diamond (carbon), substitutional Rh dopant (RhC), net spin 1 μB at charge 0 and 0 μB at charge -1 / HSE06 (remark: the spin is unsure; such energies were too low in their lab check) / vertical PL energy, conduction band electron captured by the defect at q = 0 0.84 eV / vertical photoionization energy for electron emission from charge state -1 1.43 eV / E_em^vert (h⁺ capture, initial q = -1) 3.86 eV / vertical valence-band-to-defect transition energy, initial charge 0 4.46 eV
gas-phase silylation Ti(CH3)2Cp2 + SiH4 → Ti(SiH3)(CH3)2Cp + CpH / ωB97M-V//ωB97X-D3(BJ) (remark: not checked against measurements) / H(products) − H(reactants) at 298 K 168.0 kJ/mol / reaction Gibbs free energy (T = 100 °C, p = 1 bar) 136.4 kJ/mol / reaction Gibbs free energy (T = 200 °C, p = 1 bar) 128.3 kJ/mol / reaction Gibbs free energy (T = 300 °C, p = 1 bar) 120.3 kJ/mol / reaction Gibbs free energy (T = 400 °C, p = 1 bar) 112.3 kJ/mol
OH-terminated Si(111) (one OH per surface Si atom), Cl atom (in Cl3Zr; bonded to Zr; one of 3 alike) of reacted ZrCl4 (split into Cl3Zr (on O) and Cl (with no bond to the surface)), coverage 0.87 per nm² / r2SCAN on r2SCAN+rVV10 geometries (remark: an idealized termination; other products may be lower) / ground-state QTAIM charge of Cl -0.57 e / Bader charge on Cl in the core-hole state, including the charge of the hole 0.10 e / Bader electrons gained by the adsorbate upon core-hole creation (overestimates the charge transfer) 0.19
wurtzite zinc oxide (#186), Ag-N pair (AgZn–NO), charge +3, spin 1/2, about Cs symmetry, nucleus: Ag with 2 O at 2.00 Å and 1 N at 2.04 Å, part of the defect, 2.04 Å from the atom with the most spin / DD-PBE0 on HSE06 geometries (remark: transition-metal guests' couplings missed their lab check; the orbital term is left out, and may be large) / ¹⁰⁷Ag isotropic hyperfine parameter A_iso -6.91 MHz / b(¹⁰⁷Ag) (A∥ = a + 2b) 5.76 MHz
gaseous SnH3(hmds), name: (bis(trimethylsilyl)amido)trihydridotin / binary-encounter-Bethe (BEB) theory on Hartree-Fock orbitals with an ωB97M-V threshold (remark: this method missed its lab check) / total electron-impact ionization cross section at the peak 30.0 Å²
hexagonal lanthanum oxide, Ge-Si pair (GeLa–SiLa), charge +1, spin 1/2, about C1 symmetry, nucleus: Si with 4 O at 1.64 to 1.67 Å and 2 La at 3.24 to 3.25 Å, part of the defect, 3.73 Å from the atom with the most spin / DD-PBE0 on HSE06 geometries (remark: this charge is never the stable one) / integrated spin magnetization in the atom's Voronoi volume 0.001 electrons
reconstructed SiO₂ (α-cristobalite) (101) with NH₂, after replacing 3.7 NH₂ per nm² by F, 1.63 nm² cell / r2SCAN+rVV10 (remark: the surface is metastable, as it has a lower form) / surface-modification-induced change in vacuum level relative to the electrostatic potential at the slab center 1.89 eV
pristine Mo(110), surface Mo atom (bonded to 10 Mo, and to N of the adsorbate; 0.1 Å above the adsorbate-free surface's top heavy atom) beside intact adsorbed MeNH2, coverage 0.89 per nm² / PBEsol ΔSCF on r2SCAN+rVV10 geometries (remark: its lab check passed, but had no case like this) / Mo 3d5/2 core-level binding energy relative to E_F (calibrated against one experimental peak) 227.82 eV / Mo 3d5/2 core-level shift with respect to the substrate line -0.08 eV
reaction EtCpH* → (EtCp)* + H* on Al-terminated NiAl(100), EtCpH: 1-ethylcyclopentadiene / optB88-vdW//rev-vdW-DF2 (remark: the same calculation in rev-vdW-DF2 missed its lab check) / E_a from the adsorbed reactant 1.01 eV / transition-state energy relative to the gas-phase reactant -1.81 eV
boron nitride (#216), La substituting for B (LaB), charge +2 / r2SCAN / on-site IFC of La (softest axis) 31.4 eV/Å² / on-site force constant of La along the intermediate principal axis 31.4 eV/Å² / largest eigenvalue of the on-site force-constant matrix of La 64.3 eV/Å²
wurtzite aluminum nitride, Li-Mg pair (LiAl–MgAl), charge 0, spin 3/2, about Cs symmetry / DD-PBE0 on HSE06 geometries / sum of Al atomic spin populations 0.01 electrons / sum of Li atomic spin populations 0.11 electrons / sum of Mg atomic spin populations 0.01 electrons / sum of N atomic spin populations 2.87 electrons
WO3 (P21/c), interstitial Ag / HSE06 (remark: a lower state may be missing; a charge may not be stable; this method missed its lab check on levels) / emission FWHM at 300 K for electron capture in charge state +2 0.64 eV
a-GaZnO (Ga:Zn = 2:1), Ga atom (neighbours O at 1.82, 1.84, 1.88 and 1.89 Å; nearest metal Ga at 2.94 Å; 4.28 Å from the defect) at an O vacancy holding one H (charge 0; as H on metal; the missing O was bonded to 2 Ga and 1 Zn; nearest metals Ga at 1.8 Å, Ga at 2.0 Å, Zn at 2.4 Å, Ga at 3.6 Å and Ga at 3.6 Å) / r2SCAN (remark: a learned potential made the glass; it may ionize in a larger cell; this form is never the stable one in HSE06) / site-projected s spin magnetisation (PAW sphere) 0.005 electrons / p contribution to the atom's net spin in its projector augmented-wave (PAW) sphere 0.004 electrons / d-orbital spin population in the atom's PAW sphere 0.001 electrons
Ir_i in amorphous HfAl₂O₅, charge +1, mean over cells / DD-PBE0 on r2SCAN geometries (remark: not checked against measurements; a learned potential made the glass; may be too low, as a lower state was found; a lower path may be missing; an electronic state is unsure) / barrier to diffuse 10 Å from its lowest-energy site 4.24 eV
aqueous conversion of [Ce(C5H8NO2)(H2O)7]²⁺ (tricapped trigonal prismatic, doublet, ligand bound by 1 amine N and 1 carboxyl O) to [Ce(C5H8NO2)(H2O)8]²⁺ (capped square antiprismatic, doublet, ligand bound by 1 carboxyl O), balanced by liquid water; ligand, in any protonation state: L-prolinate / LC-ωPBE-D3(BJ)/SMD//B3LYP-D4 with no outer waters (remark: not checked against measurements) / ΔG° at 25 °C 15.8 kJ/mol
CoSi2 (Fm-3m), randomly placed Rh atoms on Co sites, 2.9 per 100 lattice sites, or 9% of the Co sites, atoms at rest, averaged over directions / PBEsol + Kubo-Greenwood (remark: the extrapolation to zero broadening is over 20% unsure) / ρ_res 8.2 μΩ cm / specific residual resistivity of the defects ρ_0/c 2.8 μΩ cm per % of sites